Computed values

| compound | system | method | remark | ¹¹⁵In NQCC (C_Q) [MHz] | asymmetry ηQ of the quadrupole coupling tensor |
|---|---|---|---|---|---|
| amorphous InGaZnO4 cooled from the melt at 3 K/ps | In atom (with a share of the trapped electrons; neighbours O at 2.04, 2.18, 2.23, 2.34 and 2.59 Å; nearest metal Zn at 2.65 Å; 2.31 Å from the defect) at an O vacancy (charge 0; the missing O was bonded to 1 In, 1 Ga and 2 Zn; nearest metals Zn at 1.4 Å, Zn at 1.7 Å, In at 2.3 Å, Ga at 2.7 Å and Ga at 3.1 Å) | LAK on r2SCAN geometries | such values missed their lab check, which had only other elements; a learned potential made the glass; includes a lasting rearrangement of the glass; the sign means little, as η is near 1 | 367 | 0.96 |